According to PBEsol+DMFT, a substitutional Co impurity (Co_Cr) in chromium metal (#229) (12.5% Co) has a maximum PM-phase persistent d-shell moment of 0.758 Bohr magnetons and a largest instantaneous d-shell moment m_inst of 1.995 Bohr magnetons.
At the PBEsol+DMFT level, AgRhF₅ (#15) shows a maximum PM-phase persistent d-shell moment of 0.004 Bohr magnetons and a largest instantaneous d-shell moment m_inst of 0.894 Bohr magnetons.